Computed values

Formula	Symmetry	Theory	Atomic volume [Å³/atom]
Sr7V4Te12O41	P-1	r2SCAN	16.0
CuInS$_4$Si	#82	r2SCAN+rVV10	21.4